crystal  symmetry  theory  result
K2ThSnS4  P2/m, #10  r2SCAN+rVV10  minimum Th–S interatomic distance 2.75 Å; minimum Sn–S interatomic distance 2.92 Å; minimum K–S interatomic distance 3.14 Å
Sc2PtSi3  Fmmm, #69  r²SCAN  CIE 1976 lightness 77; CIE a* -3; b* value 5; chroma (C*ab) 6
Rh3Ir2Pt4  C2/m  r²SCAN  formation energy per atom 0.00 eV per atom
Y2Au2GeSi  P-6m2, #187  r²SCAN  bulk resistivity times mean free path along the axis where the product is largest 30.4 ×10⁻¹⁶ Ω m²
Y5Si3N9  Cmce, #64  HSE  computed Eg^dir 3.04 eV; computed SOC-corrected band gap 3.02 eV
MgH2P2O7  C2/c, #15  r2SCAN shifted to the HSE06 gap  E_onset (direct absorption, α = 1/μm) 8.37 eV; computed E_onset − Eg 0.43 eV; E_onset (direct absorption, α = 10/μm) 9.61 eV; α at 589 nm (direct transitions only) 0.00 per μm; ideal solar cell efficiency η (thickness L = 0.5 μm, direct absorption) 0.0 %
Sc8Cu2Ga  C2/m, #12  r²SCAN  Sc 3d PDOS at EF (states/eV/Sc atom) 0.85; Cu 3d PDOS at EF (states/eV/Cu atom) 0.089; Ga 4s PDOS at EF (states/eV/Ga atom) 0.015; Ga 4p PDOS at EF (states/eV/Ga atom) 0.27
Sn6TeSe3S2  C2/m, #12  r2SCAN+rVV10  optical absorption per unit volume of a small spherical particle in water between 400 and 700 nm 10 μm²/μm³; optical absorption per unit volume of a small spherical particle in water between 700 and 1350 nm 2.5 μm²/μm³